{"formula": "MgTiCuZn", "sg": "F-43m, no. 216", "xc": "WC", "density of states N(E) averaged over approximately E_F ± 0.2 eV [states/eV per atom]": 0.523, "average Fermi velocity [10⁵ m/s]": 4.319}
{"formula": "AgCu", "sg": "Pm-3m, no. 221", "case": "fixed PdCu cell", "xc": "HSE06 hybrid DFT", "density of states N(E) averaged over approximately E_F ± 0.2 eV [states/eV per atom]": 0.230, "average Fermi velocity [10⁵ m/s]": 15.46}
{"formula": "PdB", "sg": "Cmcm", "xc": "HSE06 hybrid DFT", "density of states N(E) averaged over approximately E_F ± 0.2 eV [states/eV per atom]": 0.246, "average Fermi velocity [10⁵ m/s]": 7.583}
{"formula": "Nb3Co2Cu", "sg": "P-3m1, no. 164", "case": "uniaxial [11-20] strain of -2%", "xc": "r2SCAN meta-GGA", "density of states N(E) averaged over approximately E_F ± 0.2 eV [states/eV per atom]": 0.795, "strain energy per atom [meV per atom]": 3.676, "longitudinal stress in uniaxial tension (+) or compression (−) [GPa]": -4.144}